Simulation summary

Q: What does PET-OMat-S (machine-learned potential) give for TiV3Cr8 in No. 115?
A: The volume is 12.8 Å³/atom.

Task: estimate the DFT-LDA result for BaMgAl3 in No. 119.
Answer: volume 23.7 Å³/atom